{"formula": "Cu5Fe", "sg": "Cmmm", "xc": "OFR2", "net magnetic moment μ [μ_B/atom]": 0.47}